Computed values

[PBEsol ΔSCF on r2SCAN+rVV10 geometries] pristine molybdenum (110) substrate, Mo atom (bonded to 6 C, and to Mo of the surface) of intact adsorbed Mo(CO)6, θ = 0.89 nm⁻² (remark: its lab check passed, but had no case like this; partly dissociated, with a bond stretched by over 18%; less sure for a transition metal in a compound): BE(Mo 3d5/2) relative to the Fermi edge with single-line experimental calibration = 228.02 eV, Mo 3d5/2 core-level shift with respect to the substrate line = 0.12 eV